Relaxed structures from a DFT study of interstitial Zn at the perfect 60° dislocation in Si (Fd-3m)

They can include metastable forms and reference structures, such as a clean host or a free molecule. Learned potentials proposed many of the starting structures, and made any amorphous part.

The defect in the dipole's cell (Si576Zn, charge +1, net moment 1 μB), relaxed in r2SCAN:
577
Lattice="18.2425 -18.9558 -1.0481 21.6862 18.9558 0.6063 0 0 15.3992" pbc="T T T"
Si 23.809 -0.411 -0.175
Si 25.942 0.445 -0.174
Si 17.624 -2.762 -0.059
Si 19.824 -16.201 0.01
Si 22.109 -15.402 0.022
Si 15.475 -3.598 0.007
Si 22.1 -3.564 -0.03
Si 24.308 -2.745 -0.008
Si 15.483 -15.432 0.064
Si 15.638 -13.081 0.134
Si 22.274 -13.034 0.072
Si 17.843 -12.251 0.088
Si 24.548 -12.271 0.112
Si 17.89 -9.891 0.106
Si 24.593 -9.876 0.11
Si 20.101 -9.087 0.082
Si 13.499 -6.832 0.145
Si 20.046 -6.724 0.052
Si 26.842 -6.65 0.125
Si 15.641 -5.95 0.087
Si 22.258 -5.929 0.051
Si 11.299 -3.178 0.142
Si 13.541 -9.15 0.173
Si 26.85 -9.076 0.169
Si 29.096 -5.762 0.19
Si 29.096 -3.309 0.15
Si 11.341 -9.879 0.34
Si 10.892 -0.93 0.331
Si 31.539 -2.632 0.355
Si 9.128 -6.141 0.48
Si 38.804 -0.428 0.517
Si 32.232 -0.322 0.465
Si 34.509 0.399 0.524
Si 6.913 -6.781 0.601
Si 9.144 -3.856 0.587
Si 34.95 2.734 0.728
Si 4.991 -2.746 0.755
Si 30.797 3.846 0.894
Si 33.027 6.771 0.878
Si 5.433 -0.41 0.969
Si 7.708 0.311 1.039
Si 1.151 0.411 0.975
Si 30.811 6.132 0.998
Si 8.399 2.62 1.134
Si 28.597 9.869 1.136
Si 29.056 0.892 1.219
Si 28.646 3.149 1.305
Si 10.842 3.29 1.343
Si 10.841 5.744 1.297
Si 26.437 6.812 1.311
Si 13.087 9.06 1.316
Si 26.399 9.133 1.292
Si 24.302 13.068 1.346
Si 17.675 5.912 1.432
Si 24.293 5.936 1.387
Si 13.094 6.634 1.361
Si 19.887 6.71 1.429
Si 19.836 9.073 1.399
Si 15.343 9.861 1.374
Si 22.047 9.878 1.372
Si 22.096 12.237 1.394
Si 15.392 12.257 1.373
Si 17.667 13.018 1.414
Si 24.459 15.419 1.418
Si 15.621 2.725 1.496
Si 22.3 2.747 1.537
Si 17.829 3.547 1.515
Si 24.448 3.584 1.47
Si 17.837 15.386 1.466
Si 20.122 16.186 1.476
Si 13.974 -0.457 1.676
Si 20.526 -0.417 1.728
Si 16.113 0.388 1.665
Si 22.699 0.404 1.736
Si 27.175 -0.306 1.762
Si 18.758 -15.4 1.945
Si 18.752 -3.57 1.882
Si 25.539 -3.504 1.949
Si 14.376 -2.807 1.927
Si 20.936 -2.763 1.872
Si 16.522 -16.238 1.969
Si 18.929 -13.039 2.002
Si 21.168 -12.238 1.997
Si 21.219 -9.871 2.007
Si 16.796 -9.098 2.036
Si 23.457 -9.082 2.025
Si 16.737 -6.745 2.012
Si 23.418 -6.703 1.988
Si 18.921 -5.93 1.969
Si 25.652 -5.887 2.026
Si 12.363 -3.906 2.047
Si 27.781 -2.618 2.008
Si 14.578 -12.261 2.067
Si 14.612 -9.925 2.095
Si 27.974 -9.922 2.113
Si 30.23 -6.622 2.14
Si 12.436 -6.188 2.122
Si 32.519 -5.882 2.246
Si 10.238 -9.16 2.303
Si 32.642 -3.495 2.286
Si 34.99 -2.763 2.35
Si 31.184 0.71 2.299
Si 10.23 -6.86 2.365
Si 35.506 -0.433 2.443
Si 5.865 -5.962 2.549
Si 8.126 -2.95 2.547
Si 37.774 0.38 2.457
Si 5.939 -3.636 2.648
Si 33.961 3.616 2.67
Si 10.846 -0.897 2.776
Si 31.758 2.942 2.76
Si 34.059 5.947 2.773
Si 2.189 -0.399 2.903
Si 4.478 0.406 2.939
Si 8.568 -0.668 2.959
Si 4.953 2.743 2.996
Si 29.717 6.834 2.97
Si 29.699 9.135 3.032
Si 7.299 3.465 3.061
Si 7.419 5.857 3.094
Si 27.547 6.061 3.22
Si 9.708 6.598 3.199
Si 11.962 9.901 3.223
Si 25.311 9.931 3.215
Si 12.149 2.625 3.323
Si 27.632 3.74 3.323
Si 14.285 5.877 3.307
Si 16.52 6.692 3.345
Si 23.189 6.73 3.312
Si 16.482 9.072 3.309
Si 23.137 9.083 3.29
Si 18.721 9.858 3.325
Si 18.774 12.227 3.337
Si 25.347 12.258 3.254
Si 21.014 13.028 3.33
Si 25.554 2.796 3.406
Si 14.396 3.494 3.385
Si 21.172 3.558 3.445
Si 21.006 5.917 3.36
Si 21.192 15.388 3.391
Si 23.435 16.219 3.372
Si 12.689 0.306 3.504
Si 18.99 2.747 3.462
Si 17.219 -0.424 3.633
Si 19.382 0.401 3.627
Si 23.904 -0.396 3.681
Si 26.063 0.482 3.675
Si 22.104 -3.558 3.817
Si 17.634 -2.767 3.797
Si 24.319 -2.742 3.841
Si 19.82 -16.198 3.861
Si 15.469 -15.432 3.902
Si 22.103 -15.395 3.872
Si 22.271 -13.029 3.921
Si 17.841 -12.252 3.936
Si 20.101 -9.086 3.931
Si 20.048 -6.721 3.898
Si 15.641 -5.956 3.942
Si 22.261 -5.924 3.899
Si 15.487 -3.601 3.852
Si 11.221 -2.997 3.856
Si 15.632 -13.078 3.972
Si 24.545 -12.267 3.96
Si 17.889 -9.892 3.955
Si 24.592 -9.875 3.958
Si 26.848 -9.077 4.018
Si 13.513 -6.871 4.049
Si 26.838 -6.652 3.973
Si 29.089 -5.766 4.035
Si 29.081 -3.316 3.987
Si 13.546 -9.181 4.052
Si 11.34 -9.9 4.195
Si 31.508 -2.644 4.194
Si 32.082 -0.314 4.224
Si 9.138 -6.095 4.318
Si 34.416 0.407 4.335
Si 6.924 -6.754 4.444
Si 9.136 -3.797 4.412
Si 38.799 -0.431 4.374
Si 5.017 -2.747 4.621
Si 34.928 2.734 4.561
Si 33.019 6.748 4.733
Si 1.13 0.417 4.821
Si 30.808 3.796 4.761
Si 5.537 -0.422 4.859
Si 30.805 6.092 4.857
Si 7.881 0.29 4.976
Si 8.433 2.626 4.995
Si 28.601 9.894 4.98
Si 26.424 6.86 5.116
Si 26.395 9.17 5.12
Si 10.857 3.298 5.201
Si 10.847 5.748 5.152
Si 24.295 5.947 5.232
Si 13.097 6.636 5.212
Si 13.088 9.061 5.168
Si 15.344 9.86 5.226
Si 22.049 9.877 5.224
Si 22.099 12.238 5.246
Si 15.393 12.253 5.226
Si 24.31 13.061 5.205
Si 15.61 2.725 5.344
Si 28.709 3.008 5.262
Si 24.446 3.594 5.318
Si 17.672 5.909 5.284
Si 19.886 6.706 5.282
Si 19.837 9.071 5.251
Si 17.666 13.015 5.265
Si 17.835 15.381 5.316
Si 24.476 15.417 5.281
Si 20.117 16.183 5.325
Si 22.301 2.753 5.381
Si 17.826 3.541 5.366
Si 13.841 -0.502 5.498
Si 16.008 0.377 5.5
Si 20.548 -0.414 5.562
Si 22.711 0.411 5.555
Si 18.759 -3.572 5.735
Si 20.943 -2.761 5.722
Si 27.222 -0.335 5.653
Si 16.505 -16.234 5.814
Si 18.749 -15.403 5.796
Si 21.165 -12.242 5.849
Si 23.414 -6.707 5.838
Si 18.93 -5.93 5.819
Si 12.291 -3.737 5.81
Si 25.536 -3.512 5.8
Si 14.378 -2.81 5.764
Si 18.924 -13.042 5.853
Si 14.595 -12.276 5.922
Si 21.216 -9.873 5.858
Si 16.801 -9.096 5.887
Si 23.454 -9.086 5.875
Si 16.746 -6.741 5.863
Si 12.388 -6.062 5.938
Si 25.649 -5.894 5.878
Si 27.782 -2.646 5.861
Si 14.629 -9.95 5.955
Si 27.974 -9.917 5.963
Si 30.228 -6.615 5.988
Si 10.242 -9.142 6.143
Si 32.517 -5.874 6.093
Si 32.639 -3.484 6.127
Si 10.222 -6.84 6.205
Si 34.984 -2.759 6.194
Si 31.36 0.656 6.227
Si 35.45 -0.421 6.265
Si 37.744 0.385 6.296
Si 29.07 0.9 6.275
Si 5.883 -5.956 6.405
Si 8.187 -2.949 6.421
Si 5.984 -3.627 6.513
Si 34.001 3.623 6.53
Si 31.813 2.936 6.623
Si 34.073 5.95 6.627
Si 2.171 -0.396 6.729
Si 4.439 0.417 6.747
Si 4.952 2.748 6.837
Si 29.711 6.855 6.808
Si 8.77 -0.725 6.917
Si 7.299 3.48 6.901
Si 7.418 5.867 6.939
Si 29.703 9.154 6.873
Si 27.506 6.179 7.042
Si 9.708 6.605 7.047
Si 27.577 3.897 7.091
Si 23.142 9.085 7.142
Si 11.962 9.906 7.073
Si 25.326 9.912 7.078
Si 25.363 12.249 7.112
Si 12.151 2.594 7.182
Si 25.561 2.805 7.242
Si 14.392 3.484 7.238
Si 14.282 5.87 7.159
Si 21.013 5.915 7.211
Si 16.516 6.687 7.195
Si 23.197 6.732 7.163
Si 16.48 9.067 7.159
Si 18.718 9.856 7.175
Si 18.771 12.224 7.186
Si 21.01 13.025 7.179
Si 21.184 15.385 7.238
Si 23.421 16.222 7.213
Si 18.995 2.747 7.311
Si 21.181 3.555 7.297
Si 17.216 -0.419 7.447
Si 12.752 0.28 7.427
Si 23.831 -0.399 7.522
Si 19.393 0.4 7.455
Si 25.968 0.462 7.491
Si 17.625 -2.761 7.639
Si 19.823 -16.201 7.709
Si 22.108 -15.402 7.722
Si 15.475 -3.597 7.707
Si 22.106 -3.558 7.669
Si 24.317 -2.736 7.69
Si 15.477 -15.434 7.766
Si 15.634 -13.082 7.834
Si 22.274 -13.034 7.771
Si 17.841 -12.251 7.788
Si 24.548 -12.27 7.812
Si 17.89 -9.891 7.806
Si 24.593 -9.876 7.81
Si 20.101 -9.085 7.782
Si 13.499 -6.832 7.844
Si 20.049 -6.721 7.751
Si 26.841 -6.65 7.824
Si 15.641 -5.95 7.786
Si 22.261 -5.924 7.751
Si 29.092 -3.309 7.844
Si 11.299 -3.177 7.842
Si 13.541 -9.151 7.873
Si 26.849 -9.076 7.869
Si 29.093 -5.762 7.889
Si 11.341 -9.881 8.04
Si 10.892 -0.929 8.031
Si 31.528 -2.647 8.054
Si 9.129 -6.14 8.18
Si 38.799 -0.427 8.213
Si 32.186 -0.338 8.16
Si 34.475 0.399 8.232
Si 6.914 -6.78 8.302
Si 9.145 -3.855 8.288
Si 34.941 2.732 8.427
Si 4.991 -2.746 8.455
Si 30.804 3.841 8.582
Si 33.027 6.769 8.575
Si 5.435 -0.41 8.668
Si 7.71 0.311 8.738
Si 1.148 0.411 8.672
Si 29.036 0.918 8.715
Si 30.811 6.128 8.694
Si 8.4 2.62 8.833
Si 28.597 9.87 8.835
Si 28.644 3.162 8.995
Si 10.841 3.29 9.042
Si 10.841 5.744 8.997
Si 26.435 6.822 9.017
Si 13.087 9.061 9.016
Si 26.398 9.14 9
Si 24.303 13.066 9.046
Si 17.675 5.912 9.132
Si 24.294 5.939 9.089
Si 13.093 6.635 9.06
Si 19.887 6.709 9.128
Si 19.836 9.072 9.099
Si 15.343 9.861 9.075
Si 22.047 9.877 9.072
Si 22.097 12.237 9.093
Si 15.391 12.256 9.074
Si 17.666 13.018 9.113
Si 24.459 15.418 9.117
Si 15.62 2.725 9.195
Si 22.308 2.748 9.24
Si 17.829 3.547 9.214
Si 24.459 3.586 9.166
Si 17.834 15.386 9.163
Si 20.12 16.186 9.175
Si 13.974 -0.457 9.375
Si 20.534 -0.414 9.427
Si 16.112 0.389 9.364
Si 22.712 0.406 9.432
Si 27.203 -0.296 9.453
Si 18.758 -15.399 9.644
Si 18.753 -3.568 9.581
Si 25.547 -3.492 9.649
Si 14.376 -2.807 9.626
Si 20.938 -2.761 9.57
Si 16.521 -16.238 9.668
Si 18.93 -13.038 9.701
Si 21.169 -12.237 9.697
Si 21.22 -9.868 9.707
Si 16.795 -9.099 9.736
Si 23.459 -9.078 9.724
Si 16.737 -6.745 9.712
Si 23.421 -6.697 9.687
Si 18.921 -5.929 9.668
Si 25.657 -5.88 9.726
Si 12.364 -3.906 9.746
Si 27.796 -2.611 9.714
Si 14.574 -12.264 9.767
Si 14.61 -9.926 9.795
Si 27.974 -9.921 9.813
Si 30.229 -6.618 9.84
Si 12.436 -6.188 9.821
Si 32.519 -5.882 9.947
Si 10.238 -9.161 10.002
Si 32.642 -3.495 9.986
Si 34.99 -2.763 10.048
Si 31.129 0.714 10.017
Si 10.23 -6.861 10.065
Si 35.504 -0.433 10.137
Si 5.865 -5.962 10.25
Si 8.126 -2.95 10.247
Si 37.773 0.38 10.153
Si 5.939 -3.636 10.348
Si 33.954 3.609 10.371
Si 10.846 -0.897 10.476
Si 31.743 2.943 10.465
Si 34.053 5.941 10.474
Si 2.191 -0.399 10.598
Si 4.479 0.406 10.636
Si 8.568 -0.668 10.659
Si 4.954 2.743 10.695
Si 29.719 6.833 10.667
Si 29.699 9.136 10.731
Si 7.3 3.465 10.76
Si 7.42 5.857 10.794
Si 27.55 6.064 10.924
Si 9.709 6.599 10.899
Si 11.962 9.903 10.923
Si 25.309 9.934 10.921
Si 12.148 2.625 11.022
Si 27.643 3.739 11.023
Si 14.285 5.877 11.006
Si 16.519 6.691 11.044
Si 23.188 6.728 11.012
Si 16.482 9.071 11.009
Si 23.136 9.083 10.99
Si 18.72 9.858 11.024
Si 18.774 12.227 11.035
Si 25.346 12.26 10.957
Si 21.014 13.027 11.029
Si 25.558 2.798 11.112
Si 14.395 3.494 11.084
Si 21.172 3.558 11.143
Si 21.004 5.917 11.06
Si 21.191 15.388 11.089
Si 23.434 16.22 11.07
Si 12.689 0.306 11.203
Si 18.989 2.747 11.16
Si 17.219 -0.424 11.331
Si 19.383 0.401 11.324
Si 23.897 -0.4 11.387
Si 26.072 0.48 11.379
Si 22.104 -3.555 11.517
Si 17.634 -2.767 11.496
Si 24.321 -2.742 11.542
Zn 28.986 0.711 11.476
Si 19.822 -16.197 11.559
Si 15.473 -15.428 11.601
Si 22.104 -15.394 11.57
Si 22.272 -13.028 11.62
Si 17.843 -12.25 11.635
Si 20.102 -9.085 11.63
Si 20.049 -6.719 11.597
Si 15.641 -5.956 11.642
Si 22.262 -5.923 11.599
Si 15.486 -3.602 11.552
Si 11.221 -2.998 11.556
Si 15.633 -13.075 11.672
Si 24.546 -12.266 11.659
Si 17.889 -9.89 11.654
Si 24.593 -9.873 11.657
Si 26.849 -9.074 11.717
Si 13.512 -6.872 11.749
Si 26.84 -6.648 11.673
Si 29.093 -5.761 11.738
Si 29.091 -3.305 11.692
Si 13.544 -9.182 11.752
Si 11.338 -9.903 11.895
Si 31.518 -2.633 11.895
Si 32.118 -0.301 11.931
Si 9.137 -6.096 12.017
Si 34.446 0.411 12.042
Si 6.923 -6.756 12.143
Si 9.136 -3.798 12.112
Si 38.806 -0.432 12.066
Si 5.016 -2.747 12.321
Si 34.933 2.737 12.264
Si 33.016 6.744 12.434
Si 1.134 0.417 12.516
Si 30.802 3.8 12.464
Si 5.537 -0.422 12.558
Si 30.8 6.096 12.561
Si 7.88 0.29 12.676
Si 8.433 2.626 12.694
Si 28.6 9.891 12.68
Si 26.424 6.854 12.821
Si 26.395 9.166 12.822
Si 10.857 3.298 12.901
Si 10.847 5.748 12.851
Si 24.294 5.943 12.932
Si 13.098 6.636 12.911
Si 13.089 9.061 12.867
Si 15.344 9.86 12.926
Si 22.048 9.877 12.923
Si 22.099 12.238 12.945
Si 15.394 12.253 12.926
Si 24.308 13.064 12.906
Si 15.609 2.725 13.042
Si 28.727 2.955 12.969
Si 24.44 3.588 13.021
Si 17.671 5.908 12.983
Si 19.884 6.707 12.981
Si 19.835 9.072 12.95
Si 17.667 13.014 12.963
Si 17.837 15.38 13.014
Si 24.474 15.419 12.98
Si 20.119 16.183 13.023
Si 22.294 2.752 13.082
Si 17.824 3.54 13.064
Si 13.841 -0.503 13.197
Si 16.007 0.376 13.198
Si 20.543 -0.417 13.261
Si 22.705 0.41 13.259
Si 18.757 -3.572 13.435
Si 20.94 -2.763 13.422
Si 27.233 -0.341 13.4
Si 16.509 -16.234 13.512
Si 18.752 -15.402 13.494
Si 21.166 -12.241 13.548
Si 23.414 -6.706 13.538
Si 18.929 -5.931 13.519
Si 12.29 -3.739 13.51
Si 25.533 -3.513 13.503
Si 14.377 -2.811 13.463
Si 18.926 -13.042 13.552
Si 14.596 -12.275 13.622
Si 21.216 -9.873 13.557
Si 16.802 -9.096 13.587
Si 23.455 -9.086 13.574
Si 16.746 -6.741 13.562
Si 12.387 -6.064 13.638
Si 25.649 -5.894 13.578
Si 27.784 -2.655 13.57
Si 14.63 -9.949 13.654
Si 27.975 -9.916 13.662
Si 30.231 -6.613 13.688
Si 10.239 -9.146 13.843
Si 32.52 -5.869 13.791
Si 32.646 -3.476 13.83
Si 10.221 -6.843 13.904
Si 34.994 -2.758 13.894
Si 31.388 0.662 13.938
Si 35.482 -0.425 13.966
Si 37.763 0.383 13.993
Si 5.882 -5.957 14.105
Si 8.187 -2.95 14.12
Si 5.983 -3.627 14.212
Si 29.099 0.862 14.155
Si 34.002 3.625 14.232
Si 31.811 2.949 14.333
Si 34.075 5.952 14.329
Si 2.17 -0.394 14.428
Si 4.439 0.418 14.446
Si 4.952 2.749 14.536
Si 29.707 6.85 14.513
Si 8.769 -0.725 14.617
Si 7.299 3.481 14.601
Si 7.419 5.867 14.639
Si 29.699 9.15 14.573
Si 27.509 6.15 14.736
Si 9.708 6.606 14.747
Si 27.566 3.858 14.801
Si 23.141 9.084 14.841
Si 11.964 9.907 14.772
Si 25.325 9.913 14.777
Si 25.363 12.25 14.811
Si 12.151 2.594 14.881
Si 25.544 2.788 14.948
Si 14.392 3.484 14.938
Si 14.282 5.869 14.859
Si 21.011 5.916 14.91
Si 16.516 6.687 14.895
Si 23.196 6.73 14.863
Si 16.48 9.067 14.859
Si 18.718 9.856 14.874
Si 18.771 12.224 14.886
Si 21.01 13.025 14.879
Si 21.184 15.385 14.937
Si 23.42 16.224 14.913
Si 18.991 2.747 15.01
Si 21.174 3.556 14.997
Si 17.214 -0.42 15.146
Si 12.752 0.28 15.126
Si 19.389 0.399 15.155
